Computed values

According to r²SCAN, CdFeMo₂O₈ [I4̄] has an E_f of -1.86 eV atom⁻¹.